[DFT-HSE06] diamond-cubic Ge [Fd-3m], interstitial Mn, at the measured lattice, charge +2, spin 5/2, about Td symmetry, nucleus: Ge with 4 Ge at 2.45 to 2.53 Å and 1 Mn at 2.88 Å, 2.88 Å from the atom with the most spin, mean of 6 alike (remark: the isotropic part lacks core polarization): isotropic ⁷³Ge hyperfine coupling a = -2.37 MHz, axial ⁷³Ge hyperfine coupling b (A∥ = a + 2b) = -0.43 MHz
[DD-PBE0 on HSE06 geometries] argutite (GeO2), nearest-neighbor N(O)–N(O) pair, charge +1, spin 1/2, about C1 symmetry, nucleus: Ge with 5 O at 1.87 to 1.89 Å and 1 N at 2.08 Å, 3.11 Å from the atom with the most spin (remark: this charge is never the stable one; the isotropic part lacks core polarization): isotropic ⁷³Ge hyperfine coupling a = -22.2 MHz, axial ⁷³Ge hyperfine coupling b (A∥ = a + 2b) = -1.87 MHz
[DD-PBE0 on HSE06 geometries] zinc blende Si0.5Ge0.5 [F-43m], point defect Ni(Si), an ordered alloy, charge -1, spin 1/2, about Cs symmetry, nucleus: Ge with 4 Si at 2.40 Å, 6.1 Å from the atom with the most spin, mean of 2 alike (remark: not the lowest state that a search found; not HSE06's ground state; the isotropic part lacks core polarization): isotropic ⁷³Ge hyperfine coupling a = -8.19 MHz, axial ⁷³Ge hyperfine coupling b (A∥ = a + 2b) = -1.40 MHz